DFT results

MoNi₃ (Pm3̄n), neutral missing Mo atom, supercell of 32 atoms by r²SCAN → average outward movement of the atoms coordinating the defect site 0.019 Å, max. displacement of host atoms 0.028 Å
La₄Zn₃Bi₈ (Fmm2), neutral La-on-Zn antisite defect (site 1 of 2), supercell of 30 atoms by GGA-PBEsol → average outward movement of the atoms coordinating the defect site 0.220 Å, max. displacement of host atoms 0.241 Å